GGA-PBEsol gives nitrogen at the selenium position in lead selenide PbSe2 (#140) (1 in 16) a calculated HOMO-LUMO gap of 0.000 eV.